Calculated properties

Ti_Mo+V_Te defect complex in free-standing 2H-MoTe₂ single layer by rev-vdW-DF2 (remark: such values missed their lab check) -> transition level ε(+2/+1) measured from the VBM -0.52 eV, transition level ε(+2/+1) measured down from the CBM 1.63 eV, position of the +2/+1 defect transition level relative to E_vac -5.60 eV, transition level ε(+1/0) measured from the VBM 0.06 eV, transition level ε(+1/0) measured down from the CBM 1.05 eV